Simulation summary

cesium calcium sulfide Cs₂CaS₂ (Ibam, no. 72) / PET-OMAD-S (machine-learned potential) / enthalpy of formation -1.47 eV per atom
calcium magnesium silver selenide CaMgAg₄Se₈ (I4̄, no. 82) / PET-OMAD-S (machine-learned potential) / enthalpy of formation -0.37 eV per atom
calcium scandium gallium telluride Ca₂Sc₃GaTe₈ (Pm, no. 6) / DFT (PBEsol) / enthalpy of formation -1.01 eV per atom
nickel gold fluoride NiAu₂F₈ (C2/m, no. 12) / rVV10 / enthalpy of formation -1.33 eV per atom
CaAgIn intermetallic (I4/mmm, no. 139) / DFT (PBEsol) / enthalpy of formation -0.36 eV per atom
CdHg₄Se₄Te (Cm, no. 8) / MACE-MPA-0 (machine-learned potential) / enthalpy of formation -0.29 eV per atom
Rh₃NiGa₂ intermetallic (P3̄m1, no. 164) / vdW-DF2 (remark: doubtful: it includes the strain energy of another functional's geometry) / enthalpy of formation -0.20 eV per atom
Sc2Ni2Te (P-6m2) / RPA@r²SCAN (remark: doubtful: it includes the strain energy of another functional's geometry) / enthalpy of formation -0.68 eV per atom
Al₂CO (P4̄m2, no. 115) / DFT (PBEsol) / enthalpy of formation -1.26 eV per atom
Nb₄Mo₃Pt intermetallic (Pmmm, no. 47) / optB86b-vdW (remark: doubtful: it includes the strain energy of another functional's geometry) / enthalpy of formation -0.23 eV per atom
Pt2CdGa (P4/mmm) / AM05 (remark: doubtful: it includes the strain energy of another functional's geometry) / enthalpy of formation -0.47 eV per atom
Zn4SnS5 (I4/mmm) / PET-OMAD-S (machine-learned potential) / enthalpy of formation -0.49 eV per atom
AgBGeO₄ (I4̄, no. 82) / MS-PBEl / enthalpy of formation -1.49 eV per atom
indium aluminum gallium phosphide In₂AlGa₃P₆ (P1, no. 1) / optB88-vdW (remark: doubtful: it includes the strain energy of another functional's geometry) / enthalpy of formation -0.40 eV per atom
tantalum nickel silicide TaNiSi (P6̄m2, no. 187) / r2SCAN meta-GGA / enthalpy of formation -0.53 eV per atom
NiAu₃ intermetallic (I4/mmm, no. 139) / revTPSS / enthalpy of formation 0.08 eV per atom
Ta₂NbIr intermetallic (Fm3̄m, no. 225) / r2SCAN meta-GGA / enthalpy of formation -0.44 eV per atom
gold copper chloride AuCuCl₆ (R3̄, no. 148) / LAK (remark: doubtful: it includes the strain energy of another functional's geometry) / enthalpy of formation -0.44 eV per atom
MnCo₃Ga₄ intermetallic (P4/mmm, no. 123) / PET-OMat-S (machine-learned potential) / enthalpy of formation -0.23 eV per atom
CuAu3Ag8 (C2/m) / r2SCAN meta-GGA / enthalpy of formation -0.02 eV per atom
magnesium cadmium telluride MgCd₇Te₈ (P3m1, no. 156) / DFT-LDA (remark: doubtful: it includes the strain energy of another functional's geometry) / enthalpy of formation -0.33 eV per atom
TaRhRu intermetallic (P6₃/mmc, no. 194) / MS-PBEl / enthalpy of formation -0.36 eV per atom
In2SnSe4 (C2/m) / BLYP / enthalpy of formation -0.45 eV per atom
MgCd₂Se₂Te (Cmc2₁, no. 36) / DFT-LDA (remark: doubtful: it includes the strain energy of another functional's geometry) / enthalpy of formation -0.67 eV per atom